Simulation summary

Bi2BaO6 (P-31m) by GGA-PBEsol → formation energy -1.47 eV per atom
HfRhPtPd (Pmmm) by GGA-PBEsol → formation energy -0.93 eV per atom
GaCu2BS4 (I-4) by r2SCAN+D4 → formation energy -0.64 eV per atom
MoCr3W2 (Amm2) by HSE → formation energy 0.59 eV per atom
Pb4SeTe3 (Pmmm) by MACE-MPA-0 (machine-learned potential) → formation energy -0.45 eV per atom
Al2GaYN4 (Pmm2) by r2SCAN+SOC → formation energy -1.25 eV per atom
AlGa5As2Sb4 (P3m1) by HSE → formation energy -0.29 eV per atom
Hf2NiAl3 (R-3m) by rMS-RPBEl → formation energy -0.53 eV per atom
VTaSiC3 (P3m1) by PET-OMat-S (machine-learned potential) → formation energy 0.05 eV per atom
Ir7Ru (Fm-3m) by HSE → formation energy -0.01 eV per atom
Y6Al2N (Fm-3m) by r²SCAN → formation energy -0.65 eV per atom
GeC2N4 (Pn-3m) by HSE (remark: doubtful: two programs disagree under PBEsol) → formation energy 0.28 eV per atom
PtPdNa4H4 (Cmmm) by r²SCAN → formation energy -0.35 eV per atom
GaAg2BSSe3 (P1) by r2SCAN+D3(BJ)-ATM (remark: doubtful: it includes the strain energy of another functional's geometry) → formation energy -0.38 eV per atom
Ba2H3I (P-3m1) by RPA@r2SCAN → formation energy -1.09 eV per atom
ScInSb2Se2Te4 (Pm) by MACE-MPA-0 (machine-learned potential) (remark: doubtful: it includes the strain energy of another functional's geometry) → formation energy -0.54 eV per atom
PtRu2 (C2/c) by PET-OMat-S (machine-learned potential) → formation energy 0.03 eV per atom
GaZn3O4 (I-42m) by GGA-PBEsol → formation energy -1.44 eV per atom
FeRuSrB2 (I-4m2) by SevenNet-l3i5 (machine-learned potential) → formation energy -0.22 eV per atom
HfSn2PtS8 (C2/m) by HSE → formation energy -0.72 eV per atom
BiPbCu (F-43m) by GGA-PBEsol → formation energy 0.12 eV per atom
Ti4SiGe3Te4 (I-42m) by MACE-MPA-0 (machine-learned potential) → formation energy -0.58 eV per atom
Sr2ScNbO6 (Fm-3m) by MACE-MPA-0+D3(BJ) (machine-learned potential) → formation energy -3.31 eV per atom
Zr2P2O (C2/m) by r²SCAN → formation energy -1.86 eV per atom
AlAsO4 (P21) by GGA-PBEsol → formation energy -2.00 eV per atom; vs experimental value: AlAsO4 (P3121): formation enthalpy -1431.1 kJ/mol (298.15 K)
Sc2Sr3O5S (P4/mmm) by GGA-PBEsol → formation energy -3.06 eV per atom
LaAu2ZnGa (I-4m2) by PET-OMat-S (machine-learned potential) (remark: doubtful: it relaxed to a cell whose proportions differ from the given one's by over 8%) → formation energy -0.63 eV per atom
Sn2Mg2PAs3 (C2) by PET-OMAD-S (machine-learned potential) → formation energy -0.27 eV per atom
BiSc2NaO6 (R3) by LAK (remark: doubtful: it includes the strain energy of another functional's geometry) → formation energy -2.55 eV per atom
ZnBi2ZrO6 (R3) by GGA-PBEsol → formation energy -1.91 eV per atom
Al7GaN4As4 (R3m) by PET-OMAD-S (machine-learned potential) → formation energy -0.50 eV per atom
Mo2W4NbTa (P-4m2) by r²SCAN → formation energy -0.10 eV per atom